RuCl2(CO)2(ads) → RuCl2(CO)(ads) + CO(ads) on Cl-covered Ru(0001), initial Cl coverage 5.9 atoms nm⁻², A = 1.02 nm² by harmonic transition-state theory on RPBE//rev-vdW-DF2 (remark: the barrier may be too high, as the path starts above the reactants' lowest state; the saddle has no imaginary mode on a rigid slab; the barrier may be too low, as DFT didn't follow the whole path; an earlier saddle may be higher) -> log10 of the forward rate coefficient in s⁻¹ at 200 °C -2.3, log10 of the forward rate coefficient in s⁻¹ at 300 °C 0.3, log10 of the forward rate coefficient in s⁻¹ at 400 °C 2.1
the reaction CH3Cl* → CH3* + Cl* on Rh(111) by harmonic transition-state theory on r²SCAN+rVV10//rev-vdW-DF2 (remark: the same calculation in rev-vdW-DF2 missed its lab check on barriers; the slab's lower magnetic state isn't used) -> log10 of the forward rate coefficient in s⁻¹ at 200 °C 4.9, log10 of the forward rate coefficient in s⁻¹ at 300 °C 6.4, log10 of the forward rate coefficient in s⁻¹ at 400 °C 7.4, log10 of the reverse rate constant in s⁻¹ at 300 °C, per site at unit coverages -6.6, log10 of the fraction of gas-phase collisions with the surface that lead to reaction at 300 °C -2.4
Mo(CH3)F4(a) → MoF4(a) + CH3(a) on the molybdenum (110) surface by harmonic transition-state theory on optB88-vdW//rev-vdW-DF2 (remark: the same calculation in rev-vdW-DF2 missed its lab check on barriers) -> log10 of the forward rate coefficient in s⁻¹ at 200 °C 6.9, log10 of the forward rate coefficient in s⁻¹ at 300 °C 8.0, log10 of the forward rate coefficient in s⁻¹ at 400 °C 8.8, log10 of the reverse rate constant in s⁻¹ at 300 °C, per site at unit coverages 0.4
the reaction CH3NH2* → CH3NH* + H* on Si-terminated C49-TiSi2(021) (axes a < c < b) by harmonic transition-state theory on RPBE//rev-vdW-DF2 -> log10 of the forward rate coefficient in s⁻¹ at 200 °C 4.0, log10 of the forward rate coefficient in s⁻¹ at 300 °C 5.4, log10 of the forward rate coefficient in s⁻¹ at 400 °C 6.4, log10 of the reverse rate constant in s⁻¹ at 300 °C, per site at unit coverages 0.1, log10 of the fraction of gas-phase collisions with the surface that lead to reaction at 300 °C -7.1
the reaction SiH3CH3* → SiH2CH3* + H* on Si-terminated HfSi(210) (axes b < c < a) by harmonic transition-state theory on RPBE//rev-vdW-DF2 -> log10 of the forward rate coefficient in s⁻¹ at 200 °C 11.5, log10 of the forward rate coefficient in s⁻¹ at 300 °C 11.8, log10 of the forward rate coefficient in s⁻¹ at 400 °C 12.0, log10 of the reverse rate constant in s⁻¹ at 300 °C, per site at unit coverages 11.0, log10 of the fraction of gas-phase collisions with the surface that lead to reaction at 300 °C -1.0
surface reaction Ir(CH2CHCH2)3_ads → Ir(CH2CHCH2)2(CH2CCH2)_ads + H_ads on single-crystal Ir(211) by harmonic transition-state theory on optB88-vdW//rev-vdW-DF2 (remark: the same calculation in rev-vdW-DF2 missed its lab check on barriers) -> log10 of the forward rate coefficient in s⁻¹ at 200 °C 0.1, log10 of the forward rate coefficient in s⁻¹ at 300 °C 2.3, log10 of the forward rate coefficient in s⁻¹ at 400 °C 3.9, log10 of the reverse rate constant in s⁻¹ at 300 °C, per site at unit coverages -6.3, log10 of the fraction of gas-phase collisions with the surface that lead to reaction at 300 °C 0.0
elementary step CH2CCH2* → CH2CCH* + H* on the N-terminated (10-11) surface of ε-phase TaN by harmonic transition-state theory on optB88-vdW//rev-vdW-DF2 (remark: the same calculation in rev-vdW-DF2 missed its lab check on barriers) -> log10 of the forward rate coefficient in s⁻¹ at 200 °C 9.5, log10 of the forward rate coefficient in s⁻¹ at 300 °C 10.2, log10 of the forward rate coefficient in s⁻¹ at 400 °C 10.6, log10 of the reverse rate constant in s⁻¹ at 300 °C, per site at unit coverages 2.5, log10 of the fraction of gas-phase collisions with the surface that lead to reaction at 300 °C 0.0
Al(CH3)3* + TiF4* -> Al(CH3)3F* + TiF3* on γ-TiAl(110) with Al termination by harmonic transition-state theory on optB88-vdW//rev-vdW-DF2 (remark: the same calculation in rev-vdW-DF2 missed its lab check on barriers; a much lower path may exist; only an estimate, as no saddle converged; further bonds break past the saddle) -> log10 of the forward reaction rate per site in s⁻¹ at unit coverages and 200 °C -5.0, log10 of the forward reaction rate per site in s⁻¹ at unit coverages and 300 °C -1.9, log10 of the forward reaction rate per site in s⁻¹ at unit coverages and 400 °C 0.3, log10 of the reverse rate constant in s⁻¹ at 300 °C, per site at unit coverages 1.9